Simulation summary

formula & symmetry & case & method & remark & result & measured \\
\hline
CeIrCd2 & Cmcm & - & DFT-r2SCAN & - & density 10.60 g/cm³; energy above competing phases 25 meV/atom; cohesive energy 3.79 eV/atom; states at Fermi level 1.05 per eV per atom & - \\
CsYS2 & No. 166 & - & r²SCAN+rVV10 & - & volume 28.7 Å³/atom & - \\
Sr2GeO4 & P21/c & - & DFT-r2SCAN & - & shear modulus 43 GPa; Young's modulus 111 GPa & - \\
EuIrIn2 & Cmcm & - & DFT-r2SCAN & - & formation energy -0.59 eV/atom & - \\
Gd3NCl6 & P-1 & - & PBEsol ΔSCF & - & Stokes shift of Ce³⁺ 0.36 eV & - \\
Sc2AsTe & No. 166 & (10-17) surface plane & r²SCAN+rVV10 & - & surface energy 0.92 J/m2 & - \\
PdCu6 & R-3m & (10-17) surface & the study of adsorption in HSE06+D4 (starting from r²SCAN's structures) & - & adsorption energy of H by HSE06+D4 -0.40 eV; adsorption energy of CO by HSE06+D4 -1.42 eV; adsorption energy of H less that of CO by HSE06+D4 1.02 eV & - \\
ZrCu4Ag & No. 216 & (100) surface plane & DFT-r2SCAN & - & work function 4.47 eV & - \\
AgAlSnSe4 & No. 82 & - & DFT-r2SCAN & - & volume 27.5 Å³/atom & - \\
Bi2CuO4 & P4/ncc & (102) surface & DFT-r2SCAN & - & surface energy 0.63 J/m2 & - \\
Mg2HgTe3 & No. 9 & - & DFT-r2SCAN & - & density 5.10 g/cm³; energy above competing phases 11 meV/atom; cohesive energy 2.55 eV/atom & - \\
orthoferrite YbFeO3 & Pnma & - & DFT-r2SCAN & the magnetic order is undecided & net magnetic moment 0.00 μB/atom & saturation moment per atom 0.009 μB (orthoferrite, in a saturating field, weak ferromagnetic moment of canted antiferromagnet) \\
ordered Sn0.5Ge0.5O2 & No. 65 & - & DFT-r2SCAN & - & density 6.62 g/cm³; energy above competing phases 51 meV/atom; cohesive energy 4.88 eV/atom & - \\
Cs2PtAs2 & Cmcm & (001) surface & DFT-r2SCAN & - & semilocal ionisation energy 3.34 eV; semilocal electron affinity 2.24 eV & - \\
ruthenium monoboride & No. 187 & - & r²SCAN+rVV10 & - & formation energy -0.36 eV/atom & - \\
TcAlSi & No. 107 & - & DFT-r2SCAN & - & net magnetic moment 0.00 μB/atom & - \\
Y3Au & No. 62 & - & DFT-r2SCAN & - & formation energy -0.51 eV/atom & - \\
Sr4Ni & No. 64 & - & r²SCAN+rVV10 & - & net magnetic moment 0.00 μB/atom & - \\
Ba24Sr11YbO36 & Pmmm & no spin & r²SCAN0 & - & density 5.91 g/cm³ & - \\
Ti8O13 & No. 148 & - & GW (G₀W₀@r²SCAN) & - & calculated band gap 0.49 eV & - \\
La3CoGe3 & No. 44 & - & DFT-r2SCAN & - & volume 24.8 Å³/atom & - \\
AgMgGaTe3 & C2221 & - & r²SCAN+rVV10 & - & calculated band gap 1.31 eV & - \\
BaCuSiTe3 & No. 7 & - & DFT-r2SCAN & - & density 5.28 g/cm³; energy above competing phases 8 meV/atom; cohesive energy 3.70 eV/atom & BaCuSiTe3 (monoclinic): density 5.444 g/cm³ (from X-ray cell) \\
Ba6Cd2In & No. 69 & - & DFT-r2SCAN & - & shear modulus 9 GPa; Young's modulus 22 GPa & - \\